cubic titanium cadmium nitride Ti₃CdN in Pm3̄m by r²SCAN -> density ρ 6.19 g cm⁻³, energy relative to competing phases 8 meV/atom, cohesive energy E_c 4.88 eV per atom, DOS at the Fermi level 0.61 per eV per atom